## hydroxylated α-cristobalite SiO2(101) (single silanols, 4.9 OH/nm²), band of the O-H stretch of hydrogen-bonded OH bonded to In and Si (one mode per cell) at the reacting site after the step In-O-H* + HfCl4 → In-O-HfCl3* + HCl (earlier: InMe3 binds at O-H and loses Me as CH4, then H2O replaces the grafted group's Me with OH, releasing CH4 (twice)), simulation cell of 1.6 nm²
DFT (PBEsol) results
remark: such values missed their lab check in r2SCAN+rVV10; another conformer than in r2SCAN+rVV10; the product may have lower forms
vibrational frequency in the harmonic approximation: 2955 1/cm